crystal & case & method & remark & result \\
\hline
H-terminated Si(110) (one H per surface Si atom) & etch step (*Si)(*SiH)2SiH + NH3(g) → (*SiH)2SiH(NH2) + *SiH (NH3 breaking the Si-Si back bond), in-plane cell area of 1.25 nm² & r2SCAN+rVV10 & - & Δμ$_{z}$ per cell (surface with adsorbed products − initial surface, z pointing out of the surface) 0.09 e Å \\
amorphous SiO$_{2}$ surface bearing 1.4 free OH groups per square nanometer & etch step (*O)3Si(OH) + H2O(g) → (*O)2Si(OH)2 + *OH (H2O breaking the Si-O back bond, with a neighbouring group of the surface as the proton's relay), scission of the 1.64 Å bond at the Si with starting Si-O bonds of 1.62, 1.64, 1.64 and 1.66 Å, in-plane cell area 1.45 nm² & r2SCAN+rVV10 & one patch of a glass that a learned potential made; one site of one small amorphous model; other bonds change too; the product has a lower form; the surface is metastable, as it has a lower form & Δμ$_{z}$ per cell (surface with adsorbed products − initial surface, z pointing out of the surface) -0.01 e Å \\
F-terminated Si$_{0.5}$Ge$_{0.5}$(100)-(2×1) with one F per dimer atom & etch step (*Ge)2(*GeF)SiF + HF(g) → (*Ge)(*GeF)SiF2 + *GeH (HF breaking the Si-Ge back bond), Si site with initial bond lengths Si-F 1.59 Å and Si-Ge 2.38, 2.38, 2.46 Å, breaking the 2.38 Å bond, 1.22 nm² cell & r2SCAN+rVV10 & one random arrangement of the alloy & difference in outward supercell dipole between the transition state and the starting surface (TS minus surface) 0.11 e Å; Hirshfeld charge on the reacting Ge atom at the transition state -0.07 e; Hirshfeld charge on the reacting Si atom at the transition state 0.28 e; Hirshfeld charge on the reacting F atom at the transition state -0.03 e; Hirshfeld charge on the reacting H atom at the transition state 0.11 e; Δμ$_{z}$ per cell (surface with adsorbed products − initial surface, z pointing out of the surface) 0.01 e Å \\